ScNi2Zn10 (space group P-1), neutral Zn vacancy (VZn) (site 5 of 6), 26 atoms per supercell, pure elements as reference by SevenNet-0 (machine-learned potential) => formation energy 0.90 eV
Ca2PtAl3 (space group P6_3/mmc), neutral Ca vacancy (VCa), 36 atoms per supercell, pure elements as reference by PET-OMAD-S (machine-learned potential) => formation energy 1.98 eV
HfTa3V8 (space group P3m1), neutral V-on-Ta antisite (next to 1 Hf, 3 Ta and 12 V), 36-atom cell, from the pure elements by r2SCAN => formation energy 0.79 eV
Au4GeP10 (space group R3m), neutral Au vacancy (VAu) (4-fold site), 30 atoms per supercell, pure elements as reference by SevenNet-l3i5 (machine-learned potential) => formation energy 0.55 eV